First-principles data

* ZrTaN3 (Cmcm), (001) surface: PBEsol surface energy per unit area 1.62 J/m2
* orthorhombic TlAsO2 (Ama2, #40): r²SCAN net magnetic moment μ 0.00 μB/atom